Crystal	Space group	Case	Functional	Remark	Result
monoclinic Al7BN8	Cm	C-for-Al substitution, ordered alloy, 4b site with 4 N nearest neighbors at an average distance of 1.90 Å, chemical potentials set to those of the pure elements	hybrid DFT (HSE06)	not checked against measurements	formation energy in the -3 charge state with the Fermi level at the valence band maximum 18.65 eV
rhombohedral ZnInGaO4	R3m	S-for-O substitution, Wyckoff 3a site with 1 Ga + 3 Zn neighbours, mean distance 1.98 Å, under the most favourable growth conditions, Δμ_S = -0.54 eV and Δμ_O = -1.85 eV relative to the elemental phases	r2SCAN with HSE06 band edges	an unsure finite-size correction; not checked against measurements	formation energy in the +6 charge state with the Fermi level at the valence band maximum -4.71 eV
Mg3CdTe4	P-43m	Sb on Te's site, an ordered alloy, in the growth that favours it most, with chemical potentials relative to the elements of 0 eV for Sb and -0.87 eV for Te	r2SCAN+rVV10 with HSE06 band edges	the defect may not keep this charge in a larger cell; an unsure finite-size correction; not checked against measurements	formation energy in the +5 charge state with the Fermi level at the valence band maximum 1.82 eV; formation energy in the +4 charge state with the Fermi level at the valence band maximum 1.47 eV
monoclinic WO3	P21/c	Ce-for-W substitution, dopant-favourable growth limit, (Δμ_Ce, Δμ_W) = (-8.97, -5.96) eV with respect to the elements	r2SCAN with HSE06 band edges	not checked against measurements	formation energy in the +2 charge state with the Fermi level at the valence band maximum 1.93 eV; formation energy in the +1 charge state with the Fermi level at the valence band maximum 3.12 eV; formation energy in the 0 charge state with the Fermi level at the valence band maximum 4.18 eV; formation energy in the -1 charge state with the Fermi level at the valence band maximum 5.97 eV; formation energy in the -2 charge state with the Fermi level at the valence band maximum 7.01 eV; defect formation enthalpy with the Fermi energy at midgap 3.90 eV